{"formula": "Rb3Pb2PaS6 (rubidium lead protactinium sulfide)", "sg": "C2/m, No. 12", "xc": "r²SCAN+rVV10", "average QTAIM atomic volume of Rb [Å3]": 28.0, "average QTAIM atomic volume of Pb [Å3]": 25.3, "average QTAIM atomic volume of Pa [Å3]": 19.0, "average QTAIM atomic volume of S [Å3]": 32.5}
{"formula": "Rb2AgBrF8", "sg": "Immm, No. 71", "xc": "r²SCAN", "average QTAIM atomic volume of Rb [Å3]": 24.8, "average QTAIM atomic volume of Ag [Å3]": 13.5, "average QTAIM atomic volume of Br [Å3]": 18.7, "average QTAIM atomic volume of F [Å3]": 14.7}
{"formula": "BaSr3Cu8(BO3)8", "sg": "P222, No. 16", "xc": "r²SCAN+U", "average QTAIM atomic volume of Ba [Å3]": 23.3, "average QTAIM atomic volume of Sr [Å3]": 16.9, "average QTAIM atomic volume of Cu [Å3]": 12.6, "average QTAIM atomic volume of B [Å3]": 1.7, "average QTAIM atomic volume of O [Å3]": 15.2}
{"formula": "RuCuZnGa", "sg": "F-43m", "xc": "r²SCAN", "average QTAIM atomic volume of Ru [Å3]": 17.2, "average QTAIM atomic volume of Cu [Å3]": 11.9, "average QTAIM atomic volume of Zn [Å3]": 11.1, "average QTAIM atomic volume of Ga [Å3]": 12.1}
{"formula": "beta-LVOP", "xc": "r²SCAN+U", "average QTAIM atomic volume of Li [Å3]": 3.0, "average QTAIM atomic volume of V [Å3]": 7.1, "average QTAIM atomic volume of P [Å3]": 2.7, "average QTAIM atomic volume of O [Å3]": 14.2}
{"formula": "In-Bi compound In3Bi2", "sg": "C2/c, No. 15", "xc": "r²SCAN+rVV10", "average QTAIM atomic volume of In [Å3]": 27.3, "average QTAIM atomic volume of Bi [Å3]": 35.6}
{"formula": "Sr2Cu5Al5", "sg": "Pmmm", "xc": "r²SCAN", "average QTAIM atomic volume of Sr [Å3]": 17.8, "average QTAIM atomic volume of Cu [Å3]": 19.4, "average QTAIM atomic volume of Al [Å3]": 15.5}
{"formula": "Tl2Pb3UTe6 (thallium lead uranium telluride)", "sg": "C2/m, No. 12", "xc": "r²SCAN+rVV10", "average QTAIM atomic volume of Tl [Å3]": 30.4, "average QTAIM atomic volume of Pb [Å3]": 28.7, "average QTAIM atomic volume of U [Å3]": 23.7, "average QTAIM atomic volume of Te [Å3]": 41.5}
{"formula": "YbB2O4Cl", "sg": "P-1, No. 2", "xc": "r²SCAN", "average QTAIM atomic volume of Yb [Å3]": 13.2, "average QTAIM atomic volume of B [Å3]": 1.5, "average QTAIM atomic volume of O [Å3]": 14.1, "average QTAIM atomic volume of Cl [Å3]": 28.4}
{"formula": "SrNi2Al", "sg": "P63/mmc", "xc": "r²SCAN", "average QTAIM atomic volume of Sr [Å3]": 20.9, "average QTAIM atomic volume of Ni [Å3]": 22.8, "average QTAIM atomic volume of Al [Å3]": 12.4}
{"formula": "La8CoRuPd2", "sg": "P2/m", "xc": "r²SCAN", "average QTAIM atomic volume of La [Å3]": 32.1, "average QTAIM atomic volume of Co [Å3]": 28.3, "average QTAIM atomic volume of Ru [Å3]": 34.4, "average QTAIM atomic volume of Pd [Å3]": 36.4}
{"formula": "Y3ZnGe3 (yttrium zinc germanide)", "sg": "C2/m, No. 12", "xc": "r²SCAN", "average QTAIM atomic volume of Y [Å3]": 17.0, "average QTAIM atomic volume of Zn [Å3]": 17.3, "average QTAIM atomic volume of Ge [Å3]": 27.3}